Calculated properties

cubic manganese dioxide (Fd3̄m, no. 227), species: V VO2 by r2SCAN+U => energy given off on taking up solid V 5.92 eV per V atom, weight gain in the first step of vanadium uptake 12.3 %, energy given off on taking up solid VO2 0.37 eV per formula unit of VO₂, gravimetric VO₂ uptake in the first step 190.8 %